LuHgPb in Cmmm
functional: r2SCAN meta-GGA
net magnetization: 0.00 μ_B/atom

germanium monoxide (GeO) in P2<sub>1</sub>2<sub>1</sub>2<sub>1</sub>
functional: r2SCANh
remark: without LO-TO splitting
highest-frequency Γ mode without LO–TO splitting: 675 cm-1

Ti<sub>3</sub>GaO in Pm-3m
functional: GGA-PBEsol
remark: the magnetic order is undecided
net magnetization: 0.21 μ_B/atom

HfAs in Fm-3m, spin-orbit: if heavy
functional: the Boltzmann equation for a metal (r2SCAN, scaled by Ziman's formula, with PBEsol's spin-orbit correction)
ρ<sub>ph</sub>(77 K) from Ziman's resistivity formula: 10.70 micro-ohm cm

CaCu<sub>2</sub>Si<sub>2</sub> in I4/mmm
functional: r2SCAN meta-GGA
density: 4.64 g cm⁻³
energy relative to the most stable decomposition products: -34 meV atom⁻¹
energy of cohesion: 4.28 eV per atom
DOS at the Fermi level: 0.29 per eV per atom

Mg<sub>2</sub>GaSbN<sub>4</sub> in Pc
functional: r2SCAN meta-GGA
ε<sub>elec</sub> from r2SCAN: 5.07

HgCd3S4 in P-43m
functional: r2SCAN+rVV10
calculated band-gap energy: 1.03 eV

Sm<sub>2</sub>MgCu<sub>2</sub> in P4/mbm
functional: r2SCAN meta-GGA
shear elastic modulus: 17 GPa
Young's modulus of elasticity: 48 GPa

TiNb4Mo3 in R-3m, (01-18) surface
functional: GGA-PBEsol
workfunction: 4.60 eV

GaPSe<sub>2</sub>S<sub>2</sub> in P222
functional: HSE06 hybrid DFT
calculated smallest direct band-gap energy E<sub>g</sub>,dir: 2.82 eV

TmZr<sub>2</sub>Sn in Cmcm
functional: isotropic Eliashberg theory in r2SCAN
superconducting critical temperature T<sub>c</sub> (isotropic Migdal–Eliashberg, r2SCAN): 0.0 K

La<sub>2</sub>Cu<sub>2</sub>Ga in Immm
functional: r2SCAN meta-GGA
shear elastic modulus: 19 GPa
Young's modulus of elasticity: 51 GPa

RbAgHfSe3 in P21/m
functional: r2SCAN+rVV10
shear elastic modulus: 16 GPa
Young's modulus of elasticity: 41 GPa

orthorhombic dicalcium silicide
functional: r2SCAN meta-GGA
largest principal value of the r2SCAN BTE lattice thermal conductivity tensor at room temperature: 2.54 W m⁻¹ K⁻¹

Hg2ZnS3 in Cmc21
functional: r2SCAN+rVV10
net magnetization: 0.00 μ_B/atom

V<sub>3</sub>Ni<sub>7</sub> in C2/m
functional: r2SCAN meta-GGA
bulk modulus K: 232 GPa

BiZn<sub>2</sub>VO<sub>6</sub> in P-1
functional: r2SCAN meta-GGA
static ε<sub>r</sub>: 14.8

Ca<sub>2</sub>Pd<sub>3</sub>Ge in R-3m
functional: r2SCAN meta-GGA
net magnetization: 0.00 μ_B/atom

NiAs-type titanium arsenide in P6<sub>3</sub>/mmc
functional: r2SCAN meta-GGA
enthalpy of formation: -1.05 eV per atom

KNa<sub>2</sub>AsO<sub>4</sub> in I-42m
functional: r2SCAN meta-GGA
largest principal value of the r2SCAN BTE lattice thermal conductivity tensor at room temperature: 2.74 W m⁻¹ K⁻¹

kesterite Ag2GeS4Zn
functional: DD-RSH-CAM with spin-orbit coupling
calculated bandgap difference (lowest direct − fundamental, DD-RSH-CAM): 0.00 eV

α-zinc phosphate in C2/c
functional: HSE06 hybrid DFT
enthalpy of formation: -2.08 eV per atom
measured: Zn3(PO4)2 (phase not stated): formation enthalpy -2892 kJ/mol (298 K)

NaInTe<sub>2</sub> in Ibam, NSP calculation
functional: r2SCAN+rVV10
calculated smallest direct band-gap energy E<sub>g</sub>,dir: 1.15 eV

InSnBi in Pnma
functional: r2SCAN+rVV10
current spin polarization P (majority minus minority): 0.00 %
r.m.s. velocity on the Fermi surface: 8.95 10⁵ m/s
minimum plasma energy ħω_p over all directions: 5.40 eV
resistivity × mean free path (ρλ): 13.0 10⁻¹⁶ Ω m²
(ρλ)_min (best transport axis): 10.6 10⁻¹⁶ Ω m²
ρλ along the worst axis: 16.1 10⁻¹⁶ Ω m²

LaAuO<sub>3</sub> in C2/m
functional: r2SCAN with the gap of HSE06, with independent particles
largest principal refractive index in the long-wavelength limit: 2.30
single-oscillator energy E<sub>0</sub>: 7.5 eV

Cd3In2Se6 in R3, gap: own
functional: MPB, on r2SCAN+rVV10
minimum wavelength for anomalous GVD in a waveguide: 1334 nm

Ti<sub>4</sub>In<sub>3</sub> in P6<sub>3</sub>/m
functional: r2SCAN meta-GGA
shear elastic modulus: 43 GPa
Young's modulus of elasticity: 111 GPa

SrMg<sub>4</sub>Ge<sub>3</sub> in P4/mmm
functional: r2SCAN meta-GGA
mean atomic volume: 22.6 Å³ per atom

MnGa2Se4 in I-4
functional: r2SCAN+rVV10
density: 4.91 g cm⁻³
energy relative to the most stable decomposition products: -10 meV atom⁻¹
energy of cohesion: 3.68 eV per atom

BiGaO3 in Pcca
functional: G0W0 with spin-orbit coupling
calculated band-gap energy: 3.32 eV

Y10In3Bi3 in P-62m
functional: r2SCAN+rVV10
median-to-maximum ratio of the plasma frequencies along the three principal axes: 1
solar absorptance α<sub>s</sub> (flat surface): 51 %
T<sub>vis</sub> (daylight, 10 nm thick film): 30 %
plasmonic figure of merit −ε′/ε″ at 633 nm: 0.00
R(633 nm): 50 %
reflectance contrast between polarisations at 633 nm: 1 points

SrCaLaBiO6 in Pc
functional: r2SCAN meta-GGA
static ε<sub>r</sub>: 19.2